First-principles data

* Ca4Se5Y (100) (space group I4/m), film thickness 9.2 Å: GGA-PBEsol (remark: doubtful) density of states within about 0.2 eV of the Fermi level 0.376 states/eV per atom
* Co2FeS4 (space group I41/amd), neutral iron-on-cobalt antisite defect (FeCo), 28 atoms per supercell: r2SCAN meta-GGA density of states within about 0.4 eV of the Fermi level 0.769 states/eV per atom
* BrCs2I5Ta (space group I4mm), sulfur substituting for bromine (SBr), 1-in-4 replacement: r2SCAN meta-GGA lattice constant a 8.212 Å, lattice constant c 11.47 Å, mean distance from the doped site to its nearest neighbour 2.182 Å, change in volume per atom 0.048 %
* Tl2Cu2SnSe4 (space group Fmm2), (110) surface, 16.0 Å film: GGA-PBEsol computed band gap 0.51 eV
* Mn3PtRh2 (10-10) (space group P-3m1), film thickness 7.4 Å: r2SCAN meta-GGA work function 4.28 eV
* Au2Ca4Sr (space group P21/m): DFT-LDA (remark: doubtful: it includes the strain energy of another functional's geometry) formation energy -0.49 eV per atom
* CoMoNiSi3 (space group Pm): SCAN (remark: doubtful: it includes the strain energy of another functional's geometry) formation energy -0.27 eV per atom
* AsS6Sb3, two-dimensional crystal: HSE06 hybrid DFT (remark: doubtful) ionization energy 5.79 eV